Ca2Ga3Pt4 (Cmce); r²SCAN; mean Bader charge (Ca): 1.41 e; mean Bader charge (Pt): -1.11 e; mean Bader charge (Ga): 0.54 e
O6Pd3Y (Cmmm); r²SCAN; mean Bader charge (Y): 2.27 e; mean Bader charge (Pd): 1.22 e; mean Bader charge (O): -0.99 e
SrMgNi8Sn4 (I422); r²SCAN; mean Bader charge (Sr): 1.34 e; mean Bader charge (Mg): 1.56 e; mean Bader charge (Ni): -0.45 e; mean Bader charge (Sn): 0.17 e
C3H9Cl2PPt (P21/c); r2SCAN+rVV10; mean Bader charge (Pt): 0.29 e; mean Bader charge (C): -0.73 e; mean Bader charge (P): 2.20 e; mean Bader charge (H): 0.07 e; mean Bader charge (Cl): -0.48 e
AlCl5Pb (C2/c); r2SCAN+rVV10; mean Bader charge (Pb): 1.38 e; mean Bader charge (Al): 2.46 e; mean Bader charge (Cl): -0.77 e
CsMg4BiSb2 (P4/mmm); r2SCAN+rVV10; mean Bader charge (Cs): 0.77 e; mean Bader charge (Mg): 1.53 e; mean Bader charge (Bi): -2.47 e; mean Bader charge (Sb): -2.21 e
Ag2La8NRu (P-1); r²SCAN; mean Bader charge (La): 0.85 e; mean Bader charge (Ru): -2.15 e; mean Bader charge (Ag): -1.41 e; mean Bader charge (N): -1.79 e
G-phase Ni16Sc6Si7; r²SCAN; mean Bader charge (Sc): 1.54 e; mean Bader charge (Ni): -0.59 e; mean Bader charge (Si): 0.01 e
GaIr2PdSc4 (R-3m); r²SCAN; mean Bader charge (Sc): 1.60 e; mean Bader charge (Ir): -2.16 e; mean Bader charge (Pd): -1.24 e; mean Bader charge (Ga): -0.82 e
Ti2Ni2Pd2InAl (P-4m2); r²SCAN; mean Bader charge (Ti): 1.45 e; mean Bader charge (Ni): -0.88 e; mean Bader charge (Pd): -1.47 e; mean Bader charge (In): 0.16 e; mean Bader charge (Al): 1.62 e
SnTe6Ti (C2/m); r2SCAN+rVV10; mean Bader charge (Ti): 1.43 e; mean Bader charge (Sn): 0.55 e; mean Bader charge (Te): -0.33 e
AgSnTe3 (C2/m); r2SCAN+rVV10; mean Bader charge (Ag): 0.13 e; mean Bader charge (Sn): 0.66 e; mean Bader charge (Te): -0.26 e
C11H8Cl2CuN2O (P-1); r2SCAN+rVV10; mean Bader charge (N): -1.31 e; mean Bader charge (H): 0.11 e; mean Bader charge (Cu): 1.06 e; mean Bader charge (C): 0.28 e; mean Bader charge (O): -1.17 e; mean Bader charge (Cl): -0.63 e
AgCaGe2Pd (I-4m2); r²SCAN; mean Bader charge (Ca): 1.44 e; mean Bader charge (Pd): -0.58 e; mean Bader charge (Ag): -0.28 e; mean Bader charge (Ge): -0.29 e
Au6Sc5Ti (Immm); r²SCAN; mean Bader charge (Sc): 1.65 e; mean Bader charge (Ti): 1.15 e; mean Bader charge (Au): -1.57 e
AgCa6Pd5 (Cmmm); r²SCAN; mean Bader charge (Ca): 1.33 e; mean Bader charge (Pd): -1.40 e; mean Bader charge (Ag): -1.01 e